Calculated properties

Compound; Case; Method; Remark; Result
the reaction cyclo[C(CH2CH3)(SiI2)CHCHCHCH]* → (EtCp)* + SiI2* on Si-terminated IrSi(011) (axes b < a < c); -; optB88-vdW//rev-vdW-DF2; "the same calculation in rev-vdW-DF2 missed its lab check; a lower path, on which other bonds change too, may exist"; activation energy from the adsorbed reactant 1.00 eV
the reaction CH3NC(CH3)N* → CH3NC(CH2)N* + H* on Al-terminated RuAl(100); -; optB88-vdW//rev-vdW-DF2; "the same calculation in rev-vdW-DF2 missed its lab check; the program warned about an electronic state"; activation energy from the adsorbed reactant 1.34 eV
H-transfer step from adsorbed NH2 to the Ni(111) surface, NH2* → NH* + H*; -; RPBE//rev-vdW-DF2; -; activation energy from the adsorbed reactant 0.87 eV
surface decomposition of HCN* to CH* + N* on the Si termination of CoSi2(111); -; optB88-vdW//rev-vdW-DF2; the same calculation in rev-vdW-DF2 missed its lab check; "activation energy from the adsorbed reactant 1.97 eV; transition-state energy relative to the gas-phase reactant 0.69 eV"
Ru(0001): BHOC(CH3)(CHC(CH3)(O))* -> BOC(CH3)(CHC(CH3)(O))* + H*; -; RPBE//rev-vdW-DF2; -; activation energy from the adsorbed reactant 0.38 eV
elementary step CCC* → C2* + C* on Mo3Si(110) with Si termination; -; rev-vdW-DF2; this method missed its lab check; activation energy from the adsorbed reactant 1.23 eV
the reaction Mo(N(CH3)2)3* → Mo(N(CH3)2)2* + N(CH3)2* on Si-terminated tetragonal MoSi2(112); -; rev-vdW-DF2; "this method missed its lab check; the surface itself rearranges; the barrier may be too low, as DFT didn't follow the whole path"; activation energy from the adsorbed reactant 0.66 eV
reaction Al(Me-amd)I2* → AlI2* + Me-amd* on Al-terminated θ-CuAl2(001); Me-amd: N,N'-dimethylacetamidinate; rev-vdW-DF2; "this method missed its lab check; only an estimate, as no saddle converged"; "activation energy from the adsorbed reactant 0.42 eV; transition-state energy relative to the gas-phase reactant -1.69 eV"
F-transfer step from adsorbed CFO to the Ir(111) surface, CFO* → CO* + F*; -; RPBE//rev-vdW-DF2; -; activation energy from the adsorbed reactant 0.18 eV
the reaction SiHCl3* → SiHCl2* + Cl* on Mo(321); -; optB88-vdW//rev-vdW-DF2; "the same calculation in rev-vdW-DF2 missed its lab check; it probably has a faster way to split; the saddle is mainly another motion than the bond's breaking; further bonds break past the saddle"; "activation energy from the adsorbed reactant 0.20 eV; transition-state energy relative to the gas-phase reactant -0.72 eV"
reaction Sc(N(CH3)2)3* → Sc(CH3NCH2)(N(CH3)2)2* + H* on Al/Sc-terminated Al3Sc(111); -; RPBE//rev-vdW-DF2; -; "activation energy from the adsorbed reactant 0.91 eV; transition-state energy relative to the gas-phase reactant 0.16 eV"
W(CH3)3(a) → W(CH3)2(a) + CH3(a) at the Si-terminated WSi2(112) surface, tetragonal polymorph; -; r2SCAN+rVV10//rev-vdW-DF2; "the same calculation in rev-vdW-DF2 missed its lab check; the saddle has no imaginary mode on a rigid slab; further bonds break past the saddle"; activation energy from the adsorbed reactant 0.26 eV
dissociation of SiCl3N(C(CH3)(NCH3))(CH3)* into Me-amd* and SiCl3* on the Ni-terminated δ-Ni2Si(100) surface (axes b < a < c); Me-amd: N,N'-dimethylacetamidinate; r2SCAN+rVV10//rev-vdW-DF2; "the same calculation in rev-vdW-DF2 missed its lab check; a lower, chelated state may have been missed; DFT didn't follow the whole path; further bonds break past the saddle"; activation energy from the adsorbed reactant 0.36 eV
SiHF_ad → SiF_ad + H_ad on TiSi2(021) (C49 phase, Si termination, axes b > c > a); -; RPBE//rev-vdW-DF2; -; activation energy from the adsorbed reactant 0.34 eV
elementary step SiH2I2* → SiH2I* + I* on the Si-terminated (011) surface of MnP-type RhSi (axes b < a < c); -; RPBE//rev-vdW-DF2; "it probably has a faster way to split; the reactant is unbound in this method, so this means little"; activation energy from the adsorbed reactant 0.63 eV
the reaction acac* → CH3C(O)CC(CH3)O* + H* on Al/Ni-terminated NiAl(110); acac: acetylacetonate; RPBE//rev-vdW-DF2; -; activation energy from the adsorbed reactant 0.84 eV
dissociation of adsorbed CHCHCHCC into adsorbed CHCHCC and CH on the Al-terminated Al3Ta(110) surface; -; rev-vdW-DF2; this method missed its lab check; activation energy from the adsorbed reactant 1.68 eV
O-transfer step from adsorbed CHCHO to the Rh(111) surface, CHCHO* → C2H2* + O*; -; rev-vdW-DF2; this method missed its lab check; activation energy from the adsorbed reactant 1.25 eV
ligand dissociation step Al(N(CH3)2)Br_ads → AlBr_ads + N(CH3)2_ads on the Al-terminated Al3Ti(110) slab; -; optB88-vdW//rev-vdW-DF2; the same calculation in rev-vdW-DF2 missed its lab check; activation energy from the adsorbed reactant 0.99 eV
Al–Cl scission on Al/Ir-terminated IrAl(110) (*Al(N(CH3)2)Cl → *Al(N(CH3)2) + *Cl); -; r2SCAN+rVV10//rev-vdW-DF2; the same calculation in rev-vdW-DF2 missed its lab check; activation energy from the adsorbed reactant 0.85 eV
AlCl2I* -> AlCl2* + I* on γ-TiAl(110) with Al termination; -; rev-vdW-DF2; "this method missed its lab check; the saddle is mainly another motion than the bond's breaking"; "activation energy from the adsorbed reactant 0.10 eV; transition-state energy relative to the gas-phase reactant -2.02 eV"
rearrangement of Ti(NH3)F4* into Ti(NH2)(HF)F3* on the N/Ti termination of TiN(100); -; rev-vdW-DF2; this method missed its lab check; activation energy from the adsorbed reactant 1.48 eV
CH2C(C)CH2* → CH2CCH2* + C* on the Mo/N-terminated β-Mo2N(001) surface; -; optB88-vdW//rev-vdW-DF2; the same calculation in rev-vdW-DF2 missed its lab check; activation energy from the adsorbed reactant 1.95 eV
the reaction SiClF2* → SiClF* + F* on Ni/Si-terminated NiSi(010) (axes b < a < c); -; optB88-vdW//rev-vdW-DF2; the same calculation in rev-vdW-DF2 missed its lab check; activation energy from the adsorbed reactant 0.43 eV
*SiFI → *SiI + *F on the Co/Si-terminated CoSi(100) facet; -; RPBE//rev-vdW-DF2; -; activation energy from the adsorbed reactant 0.79 eV
H-transfer step from adsorbed CHCHCHCHCHCHCHCH to the Cu(111) surface, CHCHCHCHCHCHCHCH* → CHCHCHCHCHCHCCH* + H*; -; optB88-vdW//rev-vdW-DF2; the same calculation in rev-vdW-DF2 missed its lab check; activation energy from the adsorbed reactant 1.54 eV
CH3N(C)CH2* dissociation into CH3NC* and CH2* on the Al/Co-terminated CoAl(110) surface; -; r2SCAN+rVV10//rev-vdW-DF2; "the same calculation in rev-vdW-DF2 missed its lab check; the energy of spin polarization is rev-vdW-DF2's; the program warned about an electronic state; the slab's lower magnetic state isn't used"; activation energy from the adsorbed reactant 0.94 eV
splitting of surface-bound AlH2(N(CH3)3) into surface-bound AlH2 and N(CH3)3 fragments on the (110) face of tungsten; -; RPBE//rev-vdW-DF2; -; activation energy from the adsorbed reactant 1.16 eV
the reaction SiH2N(CH3)2* → SiHN(CH3)2* + H* on Si-terminated Mo5Si3(110); -; optB88-vdW//rev-vdW-DF2; "the same calculation in rev-vdW-DF2 missed its lab check; the barrier may be too low, as DFT didn't follow the whole path"; activation energy from the adsorbed reactant 0.74 eV